DFT results

ordered InP₀.₅As₀.₃₇₅Sb₀.₁₂₅ in Cm, No. 8, cadmium-on-indium substitution (CdIn) (site 7 of 8), 1-in-16 replacement; HSE06; calculated maximum bandgap in the neighbourhood of the Fermi energy: 0.260 eV; calculated electronic gap between occupied and empty levels: 0.000 eV